Calculated properties

In-Ga-Zn oxide (amorphous, 5:1:6 metal atomic ratio), In atom (bonded to 5 O; 3.69 Å from the defect) at an O vacancy (charge +2; the missing O was bonded to 1 In, 1 Ga and 2 Zn; nearest metals Zn at 2.0 Å, Ga at 2.1 Å, In at 2.3 Å, Zn at 2.8 Å and Zn at 3.0 Å); LAK on r²SCAN geometries (remark: such values missed their lab check, which had only other elements; a learned potential made the glass); QCC C_Q for In-115: 361 MHz
diamond C(111):H surface (one H per top-layer C), band of the antisymmetric Mo-O stretch of O bonded to Mo (one mode per cell) at the reacting site after the step C-H* + MoO2Cl2 → C-MoO2Cl* + HCl, simulation cell of 0.9 nm²; rev-vdW-DF2 (remark: the product may have lower forms); harmonic frequency: 950 1/cm
Si-Ge bond breaking by H2O in the water-solvated SiH(GeH3)2-GeH3 cluster model of SiGe, pure water, 3 explicit water molecules added, via the associative pathway; ωB97M-V/SMD//B3LYP-D4 (remark: this method missed its lab check); electronic energy ΔE of the product complex referenced to the free reactants: -63.1 kJ mol⁻¹
I atom loss from gaseous RhI4 to form RhI3; PBE0-D3(BJ)//ωB97X-D3(BJ) (remark: not checked against measurements; a ground state's spin is unsure); ΔE_diss(0 K): 1.55 eV
gas-phase reaction WCl5(OH) → WCl5 + OH; ωB97M-V//PBE0-D3(BJ) (remark: not checked against measurements; spin-orbit coupling is treated only roughly); bond dissociation energy at 298 K (as an enthalpy): 260.3 kJ mol⁻¹; reaction Gibbs free energy at 298 K and 1 bar: 215 kJ mol⁻¹; reaction Gibbs free energy at 500 K and 1 bar: 185 kJ mol⁻¹; reaction Gibbs free energy at 700 K and 1 bar: 156 kJ mol⁻¹
CNH2(ads) → CNH(ads) + H(ads) on Ni-terminated δ-Ni2Si(100) (axes b < a < c); harmonic transition-state theory on optB88-vdW//rev-vdW-DF2 (remark: the same calculation in rev-vdW-DF2 missed its lab check on barriers); log10 k_fwd (s⁻¹) at 200 °C: 5.4; log10 k_fwd (s⁻¹) at 300 °C: 6.9; log10 k_fwd (s⁻¹) at 400 °C: 8.0; lg(k_rev/s⁻¹) at 300 °C, site-normalised, unit coverages: 2.7
P-doped 3C-SiC (F-43m) with 6.25% of the C sites substituted (3.0×10²¹ cm⁻³), regularly spaced neutral dopants, constrained to the pristine r2SCAN cell, no SO coupling; LAK on r²SCAN geometries (remark: the same calculation in HSE06 missed its lab check); m*_e,opt of the undoped host in the RBA at matched carrier density: 0.419 mₑ; unscreened Drude plasma frequency of the pure host with equivalent rigid-band electron doping: 3.15 eV
gaseous MgMe2, name: dimethylmagnesium; ωB97X-D3(BJ); central atom–ligand distance d(Mg–C): 2.086 Å; angle subtended at Mg by two C atoms: 180 deg